Within PBEsol on r²SCAN geometries, substitutional tantalum on an tungsten site in a-W4N (site average) (remark: not checked against measurements; a learned potential made the glass; only 1 site gave a value; sites were chosen for an easy hop of the host's atom) is found to have a vacancy-hop activation energy relative to W self-diffusion (migration barrier difference minus binding energy) of -0.76 eV. Within PBEsol on r²SCAN geometries, substitutional boron on an tungsten site in a-WN (site average) (remark: not checked against measurements; a learned potential made the glass; some hops differ from the host atom's; only 2 sites gave a value; sites were chosen for an easy hop of the host's atom) is found to have a vacancy-hop activation energy relative to W self-diffusion (migration barrier difference minus binding energy) of -0.24 eV. substitutional platinum on an tungsten site in a-W2N (site average) was studied in DFT (r2SCAN) (remark: not checked against measurements; a learned potential made the glass; some hops end in hardly any well; some hops differ from the host atom's; sites were chosen for an easy hop of the host's atom), where its vacancy-hop activation energy relative to W self-diffusion (migration barrier difference minus binding energy) equals -0.58 eV. Within RPBE on r²SCAN geometries, substitutional germanium on an tungsten site in a-WN (site average) (remark: not checked against measurements; a learned potential made the glass; some hops don't start from their lowest state; only 1 site gave a value; sites were chosen for an easy hop of the host's atom) is found to have a vacancy-hop activation energy relative to W self-diffusion (migration barrier difference minus binding energy) of -1.30 eV.